Computed values

Q: What does DFT-HSE06 give for the SrIr2In2(100) surface (I4/mmm, no. 139) (9.0 Å thick film) (remark: doubtful: it includes the strain energy of another functional's geometry)?
A: The surface formation energy is 1.0 J/m2.

Q: What does HISS give for the SrPd4Si4(101) surface (I4/m, no. 87) (8.0 Å thick film) (remark: doubtful: it includes the strain energy of another functional's geometry)?
A: The surface formation energy is 1.4 J/m2.

Q: What does MACE-MPA-0 (machine-learned potential) give for the HfPtNiIn(110) surface (F-43m, no. 216) (4.5 Å thick film)?
A: The surface formation energy is 1.1 J/m2.

Task: estimate the DFT-r2SCAN result for the CeCoGeH(100) surface (P4/nmm, no. 129) (9.9 Å thick film).
Answer: surface formation energy 1.5 J/m2

Task: estimate the DFT-HSE06 result for the Ba2Ag3In6(10-10) surface (P-62m, no. 189) (14.9 Å thick film) (remark: doubtful: it includes the strain energy of another functional's geometry).
Answer: surface formation energy 0.6 J/m2

Task: estimate the DFT-r2SCAN result for the (100) surface of Mg8Pt2Bi3 (Cmmm) (13.4 Å film) (remark: doubtful: it includes the strain energy of another functional's geometry).
Answer: surface formation energy 0.5 J/m2

Q: What does GAM give for the (010) surface of Pb6Se5Te (C2/m) (6.5 Å film) (remark: doubtful: it includes the strain energy of another functional's geometry)?
A: The surface formation energy is 0.4 J/m2.

Q: What does DFT-r2SCAN give for the Sr2Au2Bi(110) surface (Cmmm, no. 65) (9.0 Å thick film)?
A: The surface formation energy is 0.8 J/m2.